First-principles data

Compound, System, Theory, Shortest distance from the molecule's Ga to the surface's Mo [Å], Height of the precursor's Ga above the undisturbed layer's top heavy atom [Å], Net Bader charge of the adsorbed molecule [e]
bare Mo(110), "trimethylgallium adsorbed on a full inhibitor layer of aniline (bound by aniline → C6H6N* + ½ H2; 2.6 per nm²), less one molecule per cell,, 1.54 nm² cell", r2SCAN+rVV10, 2.70, -0.1, -0.69